Simulation summary

At the r²SCAN shifted to the HSE06 gap level, EuCN2 in Pnma shows a calculated offset of the absorption onset above the band gap of 0.32 eV, a direct absorption onset at α = 10 μm⁻¹ of 2.87 eV, a direct absorption coefficient at 589 nm of 0.00 per μm and an ideal solar cell efficiency for a 0.5 μm thick absorber with direct absorption only of 8.7 %.

According to DFT-r2SCAN, IrMn4W in F-43m has a normalized volume derivative of the magnetic moment, (V/M)(dM/dV) of 2.30 and a bulk modulus −V(∂P/∂V) of 192 GPa.

At the DFT-r2SCAN level, CaLa2Zn2 in P4/mbm shows a saturation magnetic polarisation Js of 0.096 T and a spin polarisation P(EF) of 37 %.

According to DFT-r2SCAN, Y6P5Te in C2/m has a Fermi-level DOS including spin-orbit effects of 0.17 per eV per atom.